Simulation summary

| Compound | Space group | Case | Method | Remark | Result | lab value |
|---|---|---|---|---|---|---|
| gamma-CuTi | - | uniaxial [001] strain of -3% | LDA (VWN) | - | average DOS within approximately ±0.2 eV of the Fermi level 0.606 states/eV per atom; average electron speed at the Fermi level 3.624 10⁵ m/s | - |
| ordered Hf0.5Ti0.5O2 | Pmc21, #26 | -0.75% (100) biaxial strain | GGA-PBEsol | - | lowest zone-center optical phonon frequency (negative if imaginary) 33.31 cm^-1; mean clamped-ion dielectric constant 3.713; n∞ (orientational average) 1.927 | Hf0.5Ti0.5O2 (orthorhombic, Pbcn): refractive index 2.08 (film, at 550 nm, as deposited, XPS Hf:Ti 0.48:0.52) |
| ordered Zr0.75Hf0.25O2 | P4/mmm, #123 | pressure: 4.5 GPa | PET-MAD-S 1.6 (machine-learned potential) | - | V/N 10.7 Å³ per atom | - |
| C5Ge3Si8 | Pm, #6 | - | SevenNet-l3i5 (machine-learned potential) | - | incompressibility 125 GPa | - |
| C5Si4Ta | P3m1, #156 | - | MACE-MPA-0 (machine-learned potential) | - | lowest zone-center optical phonon frequency (negative if imaginary) 83.33 cm^-1 | - |
| zinc germanium dinitride (ZnGeN2) | R3m, #160 | uniaxial [0001] strain of -2% | GGA-PBEsol | - | average transverse strain 0.442 % | - |
| MgO6Si2Zn | R3, #146 | uniaxial [11-20] strain of -3.6% | r²SCAN | - | V/N 8.7 Å³ per atom | - |
| Al2ClP | R-3m, #166 | at the lattice parameters of In2PCl | AM05 | - | average DOS within approximately ±0.2 eV of the Fermi level 0.325 states/eV per atom | - |
| Al2As5In4Sb | Cm, #8 | +1% (100) biaxial strain | GGA-PBEsol | doubtful: the gap is so narrow that the bands may be crossed or inverted | calculated band gap Eg 0.11 eV | - |
| F3RbSn | Pm-3m, #221 | at the lattice parameters of CsSnF3 | SevenNet-l3i5 (machine-learned potential) | without LO-TO splitting | ω_max(Γ) 128 cm^-1 | - |
| titania-B | - | - | GGA-PBE | - | ΔEf -3.08 eV/atom | TiO2 (rutile, P42/mnm): formation enthalpy -912 kJ/mol (298 K) |
| SnSb2S2Te2 | - | sheet, -0.5% biaxial strain in its plane | GGA-PBEsol | - | elastic strain energy 0.384 meV per atom; average in-plane stress σ2D (+ tensile, − compressive) -0.548 N/m | - |